We ran DFT (PBE) on Mg2HgZn2Te5 in R3m (R3m ordered phase, 25% dissimilar pairs) and found that its energy relative to the R3m ordering with 0% unlike pairs is -0.121 meV atom⁻¹.